Task: estimate the hybrid DFT (HSE06) result for trigonal ZrLu₂N₃ in P-3m1, #164 (constrained to the Y₂ZrN₃ lattice).
Answer: calculated band-gap energy 0.00 eV

Task: estimate the HISS result for cubic ZnCu₂Ni in Fm-3m, #225.
Answer: calculated band-gap energy 0.00 eV

Q: What does hybrid DFT (HSE06) give for monoclinic ZnCd₂MgS₂O₂ in Pm, #6?
A: The calculated band-gap energy is 2.28 eV.

Task: estimate the hybrid DFT (HSE06) result for Ru2Ir3Ag in P4/mmm.
Answer: calculated band-gap energy 0.00 eV

Q: What does hybrid DFT (HSE06) give for orthorhombic BiCoS in Pmn2₁, #31 (biaxially strained by +2.25% in the (010) plane) (remark: doubtful)?
A: The calculated band-gap energy is 0.42 eV.

Q: What does DFT (PBEsol) give for triclinic RbBr₃ in P-1, #2?
A: The calculated band-gap energy is 1.60 eV.

Q: What does DFT (PBEsol) give for Al3BN2P2 in Cm (on the lattice of Al3BN2As2)?
A: The calculated band-gap energy is 0.33 eV.

Q: What does GLLB-SC give for Cu2HgSiSeS2Te in Cm (-0.5% uniaxial strain along [100])?
A: The calculated band-gap energy is 1.03 eV.

Q: What does r²SCANh give for monoclinic Al₂SSe₂ in C2/m, #12?
A: The calculated band-gap energy is 2.93 eV.

Q: What does hybrid DFT (HSE06) give for orthorhombic Al₂B₃N₅ in Imm2, #44?
A: The calculated band-gap energy is 4.53 eV.

Task: estimate the hybrid DFT (HSE06) result for orthorhombic KCN in Pnma, #62.
Answer: calculated band-gap energy 6.90 eV

Q: What does DFT (LDA) give for rhombohedral ordered Si₀.₅Ge₀.₅ in R-3m, #166?
A: The calculated band-gap energy is 0.31 eV.
In experiments on Si0.5Ge0.5 (alloy, amorphous), the optical gap is 1.43 eV (film, hydrogenated a-Si,Ge:H, about 50 at.% Ge, magnetron sputtered, Tauc plot).